Calculated properties

[RS-DDH] AgNCO [P21/m], Ge substituting for O, 1 in 8: computed E_LUMO − E_HOMO = 2.055 eV, net spin magnetisation per cell = 2 μ_B